First-principles data

- (0001) surface of fluorinated α-Al2O3, 10.2 F atoms/nm², reaction Al* + F* + iPrOH(g) → Al(OiPr)* + HF(g) at a top Al atom (originally bonded to 3 F and 3 O), in a rebuilt form of the surface, 1.37 nm² cell: r2SCAN+rVV10 (remark: not checked against measurements; the surface has many rebuilt forms, and lower ones may exist) energy of reaction for ligand uptake -0.67 eV
- pristine monoclinic ZrO2(-111), reaction Zr(OiPr)2* + iPrOH(g) → Zr(OiPr)3* + H* (on O) at a top Zr atom (originally bonded to 6 O), 1.33 nm² cell: rev-vdW-DF2//r2SCAN+rVV10 (remark: not checked against measurements; a state may be metastable; crowded by its periodic images) energy of reaction for ligand uptake -0.48 eV